Calculated properties

HSE06 gives a neutral C-on-B antisite defect in V₅B₂C in I4/mcm, no. 140 (32-atom cell) an electronic DOS in a window of about ±0.4 eV centered on the Fermi energy of 0.266 states/eV per atom.